GW (G0W0@r2SCAN) run on sillimanite (Al2SiO5), copper at the aluminum position (6-fold site), 1 out of 8 finished: theoretical ε(lowest unoccupied) − ε(highest occupied) = 3.388 eV
HSE06 run on CdPb5Se3Te3 in Pmm2, neutral tellurium-on-lead antisite (site 1 of 5), 24 atoms per supercell (remark: doubtful: the moment doesn't fit the electron count, so bands are partly filled on this k-mesh) finished: theoretical ε(lowest unoccupied) − ε(highest occupied) = 0.000 eV, cell spin magnetic moment = 1 μB, highest spin moment of any atom = 0.304 μB
LDA run on alpha-mercury(II) sulfide, rhenium at the mercury position, 1 out of 12 finished: theoretical ε(lowest unoccupied) − ε(highest occupied) = 0.000 eV
r2SCAN+rVV10 run on CdSe in Fm-3m, Pt substituting for Cd, 1 in 27 finished: theoretical ε(lowest unoccupied) − ε(highest occupied) = 0.000 eV
HSE06 run on In8P3As2Sb3 in Cm, neutral missing antimony atom (site 3 of 3), 48 atoms per supercell finished: theoretical ε(lowest unoccupied) − ε(highest occupied) = 0.000 eV, cell spin magnetic moment = 1 μB, highest spin moment of any atom = 0.094 μB
HSE06 run on In8P5Sb3 in Pm, neutral phosphorus-on-antimony antisite (site 2 of 3), 32 atoms per supercell finished: theoretical ε(lowest unoccupied) − ε(highest occupied) = 0.150 eV
r2SCAN run on α-plumbic oxide, iron at the lead position, Fe doping level: 12.5% (remark: doubtful: the moment doesn't fit the electron count, so bands are partly filled on this k-mesh) finished: theoretical ε(lowest unoccupied) − ε(highest occupied) = 0.000 eV
PBEsol run on Ga6PAs3Sb2 in C222, neutral arsenic-on-gallium antisite (next to 2 As and 2 Sb), 24 atoms per supercell (remark: doubtful: it relaxed to a cell whose proportions differ from the given one's by over 8%) finished: theoretical ε(lowest unoccupied) − ε(highest occupied) = 0.000 eV
HSE06 run on LiGeSe2 in P-1, aluminum at the germanium position (site 3 of 3), 1 out of 6 finished: theoretical ε(lowest unoccupied) − ε(highest occupied) = 0.000 eV
DD-PBE0 run on CaTeO4 in Pbcn, Cu substituting for Ca, 1 in 8 finished: theoretical ε(lowest unoccupied) − ε(highest occupied) = 5.064 eV, cell spin magnetic moment = 1 μB, highest spin moment of any atom = 0.825 μB
LC-ωPBE run on ZnY6GeN8 in P-42m, neutral germanium self-interstitial, 32 atoms per supercell finished: theoretical ε(lowest unoccupied) − ε(highest occupied) = 5.402 eV
PBEsol+D3(BJ) run on SC16 gallium monoarsenide, phosphorus at the gallium position, 1 out of 16 finished: theoretical ε(lowest unoccupied) − ε(highest occupied) = 0.000 eV
SCAN+rVV10 run on Zn2TlCsSb2 in P-3m1, neutral missing zinc atom, 24 atoms per supercell (remark: doubtful: the moment doesn't fit the electron count, so bands are partly filled on this k-mesh) finished: theoretical ε(lowest unoccupied) − ε(highest occupied) = 0.000 eV
DD-r2SCANH run on HP3-silicon(IV) sulfide, iridium at the silicon position, 1 out of 8 (remark: doubtful: the run may have ended in a false, metastable or unconverged electronic or spin state) finished: theoretical ε(lowest unoccupied) − ε(highest occupied) = 0.000 eV
PBEsol run on Hg3Cd3SeTe5 in P1 finished: theoretical ε(lowest unoccupied) − ε(highest occupied) = 0.000 eV
HSE06 run on zinc-blende indium monoarsenide, manganese at the indium position, Mn doping level: 12.5% finished: theoretical ε(lowest unoccupied) − ε(highest occupied) = 0.000 eV, cell spin magnetic moment = 3.998 μB, highest spin moment of any atom = 4.278 μB
optPBE-vdW run on SnSi11 in P31m, neutral hydrogen interstitial defect, 36 atoms per supercell finished: theoretical ε(lowest unoccupied) − ε(highest occupied) = 0.000 eV
SCAN+rVV10 run on Bi5AuCa8 in I-4, neutral missing calcium atom (site 1 of 2), 28 atoms per supercell finished: theoretical ε(lowest unoccupied) − ε(highest occupied) = 0.000 eV
PBEsol run on Hg3SSeTe in Imm2, phosphorus at the sulfur position, 1 out of 5 finished: theoretical ε(lowest unoccupied) − ε(highest occupied) = 0.000 eV
PBEsol run on Sn2Si3 in I-4m2, germanium at the tin position (site 2 of 3), 1 out of 12 finished: theoretical ε(lowest unoccupied) − ε(highest occupied) = 0.000 eV
PBE0 run on InAgLi2Cl6 in R3, tin at the indium position, 1 out of 4 finished: theoretical ε(lowest unoccupied) − ε(highest occupied) = 1.624 eV, cell spin magnetic moment = 1 μB, highest spin moment of any atom = 0.299 μB
HSE06 run on PbScIO6 in P312, neutral hydrogen interstitial defect, 27 atoms per supercell finished: theoretical ε(lowest unoccupied) − ε(highest occupied) = 1.460 eV, cell spin magnetic moment = 1 μB, highest spin moment of any atom = 0.200 μB
PBE0 run on SnSi2 in P2/m, nitrogen at the silicon position (site 2 of 4), 1 out of 16 finished: theoretical ε(lowest unoccupied) − ε(highest occupied) = 0.000 eV
PBEsol run on Pb7ErS8 in I4/mmm, distant pair finished: theoretical ε(lowest unoccupied) − ε(highest occupied) = 0.000 eV
r2SCAN run on Sn4Pb2S3Se3 in P-3m1, arsenic at the selenium position (next to 6 Sn), 1 out of 9 finished: theoretical ε(lowest unoccupied) − ε(highest occupied) = 0.000 eV
r2SCAN+rVV10 run on In3Ga5TeSe7 in P3m1, Hg substituting for Ga (site 3 of 5), 1 in 15 finished: theoretical ε(lowest unoccupied) − ε(highest occupied) = 0.000 eV
SCAN+rVV10 run on Al2Ru in I4/mmm, silver at the aluminum position, 1 out of 18 finished: theoretical ε(lowest unoccupied) − ε(highest occupied) = 0.000 eV
PBEsol run on Ga3Al5As4Sb4 in P1, Si substituting for Al (site 1 of 5), 1 in 10 finished: theoretical ε(lowest unoccupied) − ε(highest occupied) = 0.000 eV
PBEsol+U run on Pb2UTeO8 in P21/c, neutral missing oxygen atom (site 3 of 4), 24 atoms per supercell finished: theoretical ε(lowest unoccupied) − ε(highest occupied) = 1.979 eV
HSE06+D3(BJ) run on α-diarsenic tritelluride, rhodium at the tellurium position (site 2 of 3), 1 out of 18 finished: theoretical ε(lowest unoccupied) − ε(highest occupied) = 0.000 eV
HSE06+D3(BJ) run on δ-gallium monoselenide in P63mc, silicon at the gallium position (site 2 of 4), 1 out of 24 finished: theoretical ε(lowest unoccupied) − ε(highest occupied) = 0.000 eV
PBEsol+U run on chalcopyrite ZnGeSb2 in I-42d, Al substituting for Zn, 1 in 8 finished: theoretical ε(lowest unoccupied) − ε(highest occupied) = 0.000 eV